First-principles data

Q: What does r2SCAN+rVV10 give for a 6-atom Ta cluster on Ir(111) (lowest heaped or upright form)?
A: The minimum Ta-Ta interatomic distance in the cluster is 2.59 Å, the min. distance to a surface iridium atom is 2.46 Å, the Bader net charge on the supported cluster (positive = electron-deficient) is 4.12 e, the cluster net spin magnetic moment from Hirshfeld analysis is 0.0 μ_B and the metal–support adhesion energy of the whole cluster, with the free cluster held in its adsorbed shape (positive if bound) is 26.28 eV.

Task: estimate the r2SCAN+rVV10 result for a 4-atom tantalum cluster supported on monolayer HfS₂ in the 1T phase (most stable of the structures adsorbed flat) (remark: the flat form isn't level).
Answer: minimum Ta-Ta interatomic distance in the cluster 2.56 Å, min. distance to a surface sulfur atom 2.36 Å, Bader net charge on the supported cluster (positive = electron-deficient) 2.63 e, cluster net spin magnetic moment from Hirshfeld analysis 0.1 μ_B and metal–support adhesion energy of the whole cluster, with the free cluster held in its adsorbed shape (positive if bound) 9.35 eV

Q: What does r2SCAN+rVV10 give for Ta_5 on clean MgO(100) (most stable of the structures adsorbed flat) (remark: the flat form isn't level)?
A: The minimum Ta-Ta interatomic distance in the cluster is 2.32 Å, the min. distance to a surface oxygen atom is 2.06 Å, the Bader net charge on the supported cluster (positive = electron-deficient) is -0.17 e, the cluster net spin magnetic moment from Hirshfeld analysis is 1.0 μ_B and the metal–support adhesion energy of the whole cluster, with the free cluster held in its adsorbed shape (positive if bound) is 6.23 eV.

Task: estimate the r2SCAN+rVV10 result for a 3-atom Ta cluster on monolayer WSe2 (lowest flat-lying form).
Answer: minimum Ta-Ta interatomic distance in the cluster 2.51 Å, min. distance to a surface selenium atom 2.51 Å, Bader net charge on the supported cluster (positive = electron-deficient) 1.78 e, cluster net spin magnetic moment from Hirshfeld analysis 0.9 μ_B and metal–support adhesion energy of the whole cluster, with the free cluster held in its adsorbed shape (positive if bound) 3.51 eV

Task: estimate the r2SCAN+rVV10 result for 3-atom Ta nucleus on a substrate-free MoS₂ monolayer with one S vacancy for every 16 top S sites (most stable of the structures adsorbed flat) (remark: the flat form isn't level).
Answer: minimum Ta-Ta interatomic distance in the cluster 2.51 Å, min. distance to a surface sulfur atom 2.38 Å, Bader net charge on the supported cluster (positive = electron-deficient) 1.78 e, cluster net spin magnetic moment from Hirshfeld analysis 0.8 μ_B and metal–support adhesion energy of the whole cluster, with the free cluster held in its adsorbed shape (positive if bound) 8.24 eV

Q: What does r2SCAN+rVV10 give for Ta_2 on clean AlN(101̄0) (most stable of the structures adsorbed flat)?
A: The minimum Ta-Ta interatomic distance in the cluster is 2.42 Å, the min. distance to a surface nitrogen atom is 1.96 Å, the Bader net charge on the supported cluster (positive = electron-deficient) is 0.54 e, the cluster net spin magnetic moment from Hirshfeld analysis is 0.1 μ_B and the metal–support adhesion energy of the whole cluster, with the free cluster held in its adsorbed shape (positive if bound) is 6.81 eV.

Q: What does DFT-PBEsol give for a 4-atom Ta cluster on bare TiN(111), ending in Ti (lowest flat-lying form) (remark: includes a change of the slab's own moment; the slab's magnetism may be an artefact)?
A: The minimum Ta-Ta interatomic distance in the cluster is 2.56 Å, the min. distance to a surface titanium atom is 2.63 Å, the Bader net charge on the supported cluster (positive = electron-deficient) is -1.88 e, the cluster net spin magnetic moment from Hirshfeld analysis is 0.0 μ_B and the metal–support adhesion energy of the whole cluster, with the free cluster held in its adsorbed shape (positive if bound) is 14.67 eV.